Calculated properties

When Ga₅IrMg (P4/mmm) is calculated with r²SCAN, the d_NN(Ga–Ga) is 2.57 Å, the d_NN(Ir–Ga) is 2.60 Å and the d_NN(Mg–Ga) is 2.78 Å.
When Y3Pt4Ga7 (C2/m) is calculated with r²SCAN, the d_NN(Pt–Ga) is 2.52 Å, the d_NN(Y–Pt) is 2.99 Å and the d_NN(Y–Ga) is 3.00 Å.
When NpFrS₂ (P6₃/mmc) is calculated with r2SCAN+rVV10, the d_NN(Np–S) is 2.84 Å and the d_NN(Fr–S) is 3.56 Å.
When In₂Pd₂Ti (Pmmn) is calculated with r²SCAN, the d_NN(Ti–Pd) is 2.66 Å and the d_NN(Pd–In) is 2.67 Å.